transition-state theory on PBEsol with r²SCAN+rVV10's prefactor predicts that a single Co adatom on one layer of pseudomorphic Cu on Ru(0001) (remark: not checked against measurements; the added element's arrangement is assumed; only a scale, as the barrier is under 3 kT) has a k$_{hop}$ per path along the easiest direction (T = 25 °C) of 2e+11 s⁻¹, a k$_{hop}$ per path along the easiest direction (T = 100 °C) of 3.3e+11 s⁻¹, a k$_{hop}$ per path along the easiest direction (T = 250 °C) of 5.9e+11 s⁻¹ and a k$_{hop}$ per path along the easiest direction (T = 400 °C) of 8.1e+11 s⁻¹.
transition-state theory on PBEsol with r²SCAN+rVV10's prefactor gives a single Cu adatom on Mo(110) under 1.5% of biaxial tension (remark: not checked against measurements) a k$_{hop}$ per path along the easiest direction (T = 25 °C) of 2e+07 s⁻¹, a k$_{hop}$ per path along the easiest direction (T = 100 °C) of 1.8e+08 s⁻¹, a k$_{hop}$ per path along the easiest direction (T = 250 °C) of 2.2e+09 s⁻¹ and a k$_{hop}$ per path along the easiest direction (T = 400 °C) of 8.6e+09 s⁻¹.
transition-state theory on PBEsol with r²SCAN+rVV10's prefactor gives a single adsorbed Cu atom on Cu(111) surface-alloyed with Sb to 25% of the top layer (remark: not checked against measurements; the added element's arrangement is assumed) a k$_{hop}$ per path along the easiest direction (T = 25 °C) of 1.2e+07 s⁻¹, a k$_{hop}$ per path along the easiest direction (T = 100 °C) of 1.4e+08 s⁻¹, a k$_{hop}$ per path along the easiest direction (T = 250 °C) of 2.1e+09 s⁻¹ and a k$_{hop}$ per path along the easiest direction (T = 400 °C) of 9.7e+09 s⁻¹.
transition-state theory on PBEsol with r²SCAN+rVV10's prefactor predicts that a single Si adatom on graphene (remark: the same calculation in r2SCAN+rVV10 missed its lab check on barriers; only a scale, as the barrier is under 3 kT) has a k$_{hop}$ per path along the easiest direction (T = 25 °C) of 4.5e+11 s⁻¹, a k$_{hop}$ per path along the easiest direction (T = 100 °C) of 7.5e+11 s⁻¹, a k$_{hop}$ per path along the easiest direction (T = 250 °C) of 1.4e+12 s⁻¹ and a k$_{hop}$ per path along the easiest direction (T = 400 °C) of 1.9e+12 s⁻¹.
transition-state theory on r²SCAN+rVV10 with RPBE's prefactor predicts that one adsorbed Cu atom on an Ni(111) substrate (remark: this method missed its lab check on barriers) has a k$_{hop}$ per path along the easiest direction (T = 25 °C) of 6.4e+10 s⁻¹.
transition-state theory on PBEsol with r²SCAN+rVV10's prefactor gives one adsorbed Si atom on an Ag(111) substrate (remark: the same calculation in r2SCAN+rVV10 missed its lab check on barriers) a k$_{hop}$ per path along the easiest direction (T = 25 °C) of 9.5e+10 s⁻¹.
transition-state theory on r²SCAN+rVV10 with RPBE's prefactor predicts that a single Ir adatom on Co(10-10) (remark: this method missed its lab check on barriers; the saddle is unconfirmed) has a k$_{hop}$ per path along the easiest direction (T = 25 °C) of 7.9e+09 s⁻¹, a k$_{hop}$ per path along the easiest direction (T = 100 °C) of 2.5e+10 s⁻¹ and a k$_{hop}$ per path along the easiest direction (T = 250 °C) of 9e+10 s⁻¹.
transition-state theory on PBEsol with r²SCAN+rVV10's prefactor predicts that one cobalt atom adsorbed on a 1T-phase HfS$_{2}$ monolayer (remark: the same calculation in r2SCAN+rVV10 missed its lab check on barriers) has a k$_{hop}$ per path along the easiest direction (T = 25 °C) of 1.5e-08 s⁻¹, a k$_{hop}$ per path along the easiest direction (T = 100 °C) of 0.00020 s⁻¹, a k$_{hop}$ per path along the easiest direction (T = 250 °C) of 10 s⁻¹ and a k$_{hop}$ per path along the easiest direction (T = 400 °C) of 4100 s⁻¹.
transition-state theory on RPBE with r²SCAN+rVV10's prefactor predicts that a single P adatom on bare TiN(100) (remark: the same calculation in r2SCAN+rVV10 missed its lab check on barriers; the program warned about an electronic state) has a k$_{hop}$ per path along the easiest direction (T = 25 °C) of 3.9e-08 s⁻¹, a k$_{hop}$ per path along the easiest direction (T = 100 °C) of 0.00043 s⁻¹, a k$_{hop}$ per path along the easiest direction (T = 250 °C) of 17 s⁻¹ and a k$_{hop}$ per path along the easiest direction (T = 400 °C) of 6300 s⁻¹.
transition-state theory on PBEsol with r²SCAN+rVV10's prefactor predicts that one adsorbed Ir atom on an W(110) substrate (remark: the same calculation in r2SCAN+rVV10 missed its lab check on barriers) has a k$_{hop}$ per path along the easiest direction (T = 25 °C) of 0.00041 s⁻¹, a k$_{hop}$ per path along the easiest direction (T = 100 °C) of 0.50 s⁻¹, a k$_{hop}$ per path along the easiest direction (T = 250 °C) of 1700 s⁻¹ and a k$_{hop}$ per path along the easiest direction (T = 400 °C) of 150000 s⁻¹.
transition-state theory on r²SCAN+rVV10 predicts that one adsorbed Cu atom on an Pt(111) substrate (remark: this method missed its lab check on barriers; the program warned about an electronic state) has a k$_{hop}$ per path along the easiest direction (T = 25 °C) of 1.2e+09 s⁻¹, a k$_{hop}$ per path along the easiest direction (T = 100 °C) of 5.6e+09 s⁻¹, a k$_{hop}$ per path along the easiest direction (T = 250 °C) of 3.3e+10 s⁻¹ and a k$_{hop}$ per path along the easiest direction (T = 400 °C) of 8.6e+10 s⁻¹.
transition-state theory on r²SCAN+rVV10 gives an isolated Ru atom adsorbed on Rh(111) covered by two pseudomorphic Cu overlayers (remark: not checked against measurements; the program warned about an electronic state; the slab's magnetism may be an artefact; the added element's arrangement is assumed; the prefactor is assumed, and may be tenfold off; only a scale, as the barrier is under 3 kT) a k$_{hop}$ per path along the easiest direction (T = 25 °C) of 7.6e+11 s⁻¹, a k$_{hop}$ per path along the easiest direction (T = 100 °C) of 1.5e+12 s⁻¹, a k$_{hop}$ per path along the easiest direction (T = 250 °C) of 3.3e+12 s⁻¹ and a k$_{hop}$ per path along the easiest direction (T = 400 °C) of 5.5e+12 s⁻¹.
transition-state theory on RPBE with r²SCAN+rVV10's prefactor predicts that one adsorbed W atom on an Re(0001) substrate (remark: the same calculation in r2SCAN+rVV10 missed its lab check on barriers) has a k$_{hop}$ per path along the easiest direction (T = 25 °C) of 1.4e+06 s⁻¹, a k$_{hop}$ per path along the easiest direction (T = 100 °C) of 2.4e+07 s⁻¹, a k$_{hop}$ per path along the easiest direction (T = 250 °C) of 6.3e+08 s⁻¹ and a k$_{hop}$ per path along the easiest direction (T = 400 °C) of 3.8e+09 s⁻¹.
transition-state theory on r²SCAN+rVV10 predicts that a single Y adatom on monolayer MoS2 (remark: this method missed its lab check on barriers; the search for paths was incomplete; a saddle lies slightly off the traced path) has a k$_{hop}$ per path along the easiest direction (T = 25 °C) of 6.3e+06 s⁻¹, a k$_{hop}$ per path along the easiest direction (T = 100 °C) of 9.5e+07 s⁻¹, a k$_{hop}$ per path along the easiest direction (T = 250 °C) of 2.1e+09 s⁻¹ and a k$_{hop}$ per path along the easiest direction (T = 400 °C) of 1.2e+10 s⁻¹.
transition-state theory on PBEsol with r²SCAN+rVV10's prefactor gives an isolated Mo atom adsorbed on Ta(110) covered by two pseudomorphic Nb overlayers (remark: not checked against measurements; the added element's arrangement is assumed) a k$_{hop}$ per path along the easiest direction (T = 25 °C) of 390000 s⁻¹, a k$_{hop}$ per path along the easiest direction (T = 100 °C) of 8.4e+06 s⁻¹, a k$_{hop}$ per path along the easiest direction (T = 250 °C) of 2.8e+08 s⁻¹ and a k$_{hop}$ per path along the easiest direction (T = 400 °C) of 2e+09 s⁻¹.
transition-state theory on rev-vdW-DF2 predicts that an adsorbed Zn monomer on clean θ-TaN(0001) (Ta-terminated) (remark: the same calculation in r2SCAN+rVV10 missed its lab check on barriers) has a k$_{hop}$ per path along the easiest direction (T = 25 °C) of 3.8e+08 s⁻¹, a k$_{hop}$ per path along the easiest direction (T = 100 °C) of 2.2e+09 s⁻¹, a k$_{hop}$ per path along the easiest direction (T = 250 °C) of 1.7e+10 s⁻¹ and a k$_{hop}$ per path along the easiest direction (T = 400 °C) of 5.2e+10 s⁻¹.
transition-state theory on rev-vdW-DF2 with r²SCAN+rVV10's prefactor gives a single In adatom on bare InP(110) (remark: the same calculation in r2SCAN+rVV10 missed its lab check on barriers; only a scale, as the barrier is under 3 kT) a k$_{hop}$ per path along the easiest direction (T = 400 °C) of 7.3e+10 s⁻¹.
transition-state theory on RPBE with r²SCAN+rVV10's prefactor predicts that one Ru atom adsorbed on bare NiSi(010) (Pnma, b < a and b < c) (remark: the same calculation in r2SCAN+rVV10 missed its lab check on barriers; probably depends on the cell's size; the thin slab distorts; the surface is metastable, as it has a lower form) has a k$_{hop}$ per path along the easiest direction (T = 25 °C) of 9.2e-18 s⁻¹, a k$_{hop}$ per path along the easiest direction (T = 100 °C) of 9e-12 s⁻¹, a k$_{hop}$ per path along the easiest direction (T = 250 °C) of 6.1e-05 s⁻¹ and a k$_{hop}$ per path along the easiest direction (T = 400 °C) of 0.37 s⁻¹.
transition-state theory on RPBE with PBEsol's prefactor gives one adsorbed Pt atom on an Pd(111) substrate (remark: the same calculation in r2SCAN+rVV10 missed its lab check on barriers; the slab's magnetism may be an artefact) a k$_{hop}$ per path along the easiest direction (T = 25 °C) of 9.3e+09 s⁻¹, a k$_{hop}$ per path along the easiest direction (T = 100 °C) of 2.7e+10 s⁻¹ and a k$_{hop}$ per path along the easiest direction (T = 250 °C) of 9e+10 s⁻¹.
transition-state theory on r²SCAN+rVV10 with PBEsol's prefactor predicts that a single Ti adatom on Ti(0001) under 1.5% of biaxial compression (remark: not checked against measurements) has a k$_{hop}$ per path along the easiest direction (T = 25 °C) of 4.3e+07 s⁻¹, a k$_{hop}$ per path along the easiest direction (T = 100 °C) of 3.1e+08 s⁻¹, a k$_{hop}$ per path along the easiest direction (T = 250 °C) of 2.9e+09 s⁻¹ and a k$_{hop}$ per path along the easiest direction (T = 400 °C) of 1e+10 s⁻¹.
transition-state theory on r²SCAN+rVV10 predicts that one adsorbed Al atom on an Au(111) substrate (remark: this method missed its lab check on barriers) has a k$_{hop}$ per path along the easiest direction (T = 25 °C) of 1.3e+11 s⁻¹.
transition-state theory on r²SCAN+rVV10 with rev-vdW-DF2's prefactor gives a single O adatom on clean tetragonal W$_{2}$N(001) (β-Mo$_{2}$N structure) (remark: this method missed its lab check on barriers; the slab's magnetism may be an artefact; the surface is metastable, as it has a lower form) a k$_{hop}$ per path along the easiest direction (T = 25 °C) of 470 s⁻¹, a k$_{hop}$ per path along the easiest direction (T = 100 °C) of 46000 s⁻¹, a k$_{hop}$ per path along the easiest direction (T = 250 °C) of 9e+06 s⁻¹ and a k$_{hop}$ per path along the easiest direction (T = 400 °C) of 1.7e+08 s⁻¹.
transition-state theory on RPBE with r²SCAN+rVV10's prefactor predicts that a C adatom on bare TaC(100) (remark: the same calculation in r2SCAN+rVV10 missed its lab check on barriers) has a k$_{hop}$ per path along the easiest direction (T = 25 °C) of 0.0023 s⁻¹, a k$_{hop}$ per path along the easiest direction (T = 100 °C) of 3.0 s⁻¹, a k$_{hop}$ per path along the easiest direction (T = 250 °C) of 11000 s⁻¹ and a k$_{hop}$ per path along the easiest direction (T = 400 °C) of 1e+06 s⁻¹.
transition-state theory on HSE06//r²SCAN+rVV10 with r²SCAN+rVV10's prefactor gives a Pd adatom on bare GaN(10$\bar{1}$0) (remark: the same calculation in r2SCAN+rVV10 missed its lab check on barriers) a k$_{hop}$ per path along the easiest direction (T = 25 °C) of 4200 s⁻¹, a k$_{hop}$ per path along the easiest direction (T = 100 °C) of 230000 s⁻¹, a k$_{hop}$ per path along the easiest direction (T = 250 °C) of 2.3e+07 s⁻¹ and a k$_{hop}$ per path along the easiest direction (T = 400 °C) of 2.9e+08 s⁻¹.